Calculated properties

| crystal | symmetry | system | functional | remark | result |
|---|---|---|---|---|---|
| wurtzite AlN with Li on 8.33% of the cation sites and V on 8.33% of the cation sites | - | stress-free, one quasi-random Al40Li4V4N48 cell, uniform polarization reversal through the layered hexagonal structure | r2SCAN+rVV10 | not checked against measurements; a structure has almost no gap, so the k-mesh may be too coarse | switching barrier Eb 83.4 meV per formula unit; ΔE(reversed − initial), same dopant site occupancy -7.1 meV per formula unit |
| Ti substituting for Ru in amorphous Ru46W28N26 | - | averaged over sites | RPBE on r2SCAN geometries | not checked against measurements; a learned potential made the glass; some hops don't start from their lowest state; some hops differ from the host atom's; only 2 sites gave a value; sites were chosen for an easy hop of the host's atom | defect-pair binding energy with a neighbouring V_Ru (positive: attractive, negative: repulsive) 0.26 eV |
| SiH2Cl2* dissociation to SiH2Cl* and Cl* on the Co/Si-terminated CoSi(100) surface at a preadsorbed CH2CHCH2 coverage of 3.4 nm⁻² | - | 1.17 nm² surface supercell | harmonic transition-state theory on rev-vdW-DF2 | this method missed its lab check on clean surfaces' barriers; the layer rearranges into a higher form than its reference, and a lower one may exist; the saddle has no imaginary mode on a rigid slab | log10 kb (s⁻¹ per site, unit coverages) at 300 °C 4.5 |
| Ni_W–H_ad complex in free-standing monolayer 2H-WSe2 | - | - | HSE | such sites, shapes and spins missed their lab check | QB(Ni) at q = -2 0.39 e; shortest H–Se bond length, charge state -2 1.49 Å; Δz of H above the outermost atomic plane (q = -2) 1.16 Å; QB(H) at q = -2 -0.13 e |
| gaseous Hf(CH2tBu)Cl3 | - | name: trichloro(neopentyl)hafnium | G0W0@ωB97X-D3(BJ)//ωB97X-D3(BJ) | not checked against measurements | vertical ionization energy from occupied level 1 (counted from the HOMO, degenerate levels as one) 9.9 eV; vertical ionization energy from occupied level 2 (counted from the HOMO, degenerate levels as one) 11.7 eV; vertical ionization energy from occupied level 3 (counted from the HOMO, degenerate levels as one) 11.8 eV; vertical ionization energy from occupied level 4 (counted from the HOMO, degenerate levels as one) 12.0 eV; vertical ionization energy from occupied level 5 (counted from the HOMO, degenerate levels as one) 12.2 eV; vertical ionization energy from occupied level 6 (counted from the HOMO, degenerate levels as one) 12.7 eV |
| gaseous BH3(thf) | - | name: trihydrido(tetrahydrofuran)boron | binary-encounter-Bethe (BEB) theory on G0W0 levels//ωB97X-D3(BJ) | this method missed its lab check | peak value of the total electron ionisation cross-section Q_ion 15.4 Å² |
| solid Mn(C17H29)(C13H23) (C17H29 has SMILES CC(C)(C)c1cc(C(C)(C)C)[c-](C(C)(C)C)c1, C13H23 has SMILES C=C(C=C([CH2-])C(C)(C)C)C(C)(C)C) | - | crystal of discrete molecules packed in P21/c, 4 f.u. in the primitive cell | r2SCAN-D4//rev-vdW-DF2 | the same calculation in rev-vdW-DF2 missed its lab check on differences between like compounds | magnitude of the static lattice energy (vibrations neglected) 133.3 kJ mol⁻¹; Δ_subH at 298 K (approximated by static Δ_subE − 2RT) 128.3 kJ mol⁻¹; D4 London dispersion contribution to the sublimation energy (no vibrations) 102.7 kJ mol⁻¹ |
| La2O3 glass | - | reaction La-O + H2O → La-OH + H-O of one molecule with one La-O bond, one representative 2.35 Å bond, the attacked lanthanum having 6 O neighbours and the leaving O having 4 La neighbours at 92°, 100° and 159° from the bond, in the reacted configuration | r2SCAN+rVV10 | a learned potential made the glass; other bonds change too; the molecule splits at another bond first; the attacked bond doesn't fully break | Bader atomic charge Q of the attacked lanthanum centre 2.10 e; leaving O Bader charge -1.36 e; partial charge (Bader) on the molecule's O -1.38 e; q_Bader(transferred H) 0.57 e |
| polar orthorhombic (Pca21) HfO2 with Sr on 6.25% of the cation sites and compensating vacancies on 3.12% of the O sites | - | lattice-matched to the polar phase's (001) plane under 0% biaxial strain, own minimum-energy orientation, cation disorder from a single Hf30Sr2O62 SQS | r2SCAN+rVV10 | not checked against measurements | shortest edge length of the pseudo-cubic unit cell 5.021 Å; intermediate pseudo-cubic cell parameter 5.094 Å; longest cell edge in the pseudocubic setting 5.258 Å |
| ZrSiO4 | I41/amd | F on O's site next to P on Si's site, in its lowest form at each charge | r²SCAN | the pair may not be bound; not checked against measurements | defect relaxation volume in charge state +2 at EF = E_VBM 1.4 Å^3; relaxation volume for q = +2, EF at the CBM 10.2 Å^3; sensitivity of the defect formation energy to biaxial tensile strain in the (001) plane, charge state +2, electron chemical potential at the VBM -45 meV/%; dE_f/dε for uniaxial stress ∥ [100] (ε > 0 in tension, q = +2, EF = E_VBM, min. over orientations) -46 meV/%; max. dE_f/dε over orientations (uniaxial stress ∥ [100], tensile ε > 0, q = +2, EF = E_VBM) 3 meV/% |
| the transition state of the gas-phase silylation NiCl2 + Si2Cl6 → Ni(SiCl3)Cl + SiCl4 | - | singlet path | ωB97X-D3(BJ) | spin-contaminated | absolute value of the imaginary frequency 121 cm-1; d(Ni–Si) of the additional bond between the reactants 2.36 Å; Mayer bond order of the extra nickel–silicon bond connecting the two reactant fragments 0.45; d(Ni–Cl) of the additional bond between the reactants 2.60 Å; net charge of the first reactant fragment from Hirshfeld population analysis -0.33 e; first-reactant net spin population, absolute value 0.09 |
| a single Nb adatom on Pd(100) | - | - | transition-state theory on r2SCAN+rVV10 with PBEsol's prefactor | this method missed its lab check on barriers; the adatom is metastable, as it's lower once it enters or rearranges the surface; the slab's magnetism may be an artefact | site-to-site jump frequency per path along the easiest direction at 25 °C 8e-19 s⁻¹; site-to-site jump frequency per path along the easiest direction at 100 °C 1.2e-12 s⁻¹; site-to-site jump frequency per path along the easiest direction at 250 °C 1.3e-05 s⁻¹; site-to-site jump frequency per path along the easiest direction at 400 °C 0.10 s⁻¹ |